[scalar-relativistic ωB97M-V] single gas-phase pair of neutral Cr and Te atoms, lowest electronic state found, relative to the separate atoms (remark: not checked against measurements): potential energy of interaction with the atoms 0.3 Å apart = 7963.4 eV, potential energy of interaction with the atoms 0.35 Å apart = 5378.7 eV, potential energy of interaction with the atoms 0.4 Å apart = 3778.9 eV, potential energy of interaction with the atoms 0.45 Å apart = 2739.6 eV, potential energy of interaction with the atoms 0.5 Å apart = 2008.7 eV, potential energy of interaction with the atoms 0.6 Å apart = 1088.1 eV
[r²SCAN+rVV10 + harmonic transition-state theory on rescaled rev-vdW-DF2 geometries and vibrations] inward diffusion of O at the Al/Sc-terminated Al3Sc(111) surface, 1.1 O atoms/nm², from its most stable site up to 2.15 Å deep to that 2.15 to 4.3 Å deep (remark: not checked against measurements): lg(k/s⁻¹) at 200 °C = 8.4, lg(k/s⁻¹) at 300 °C = 9.2, lg(k/s⁻¹) at 400 °C = 9.7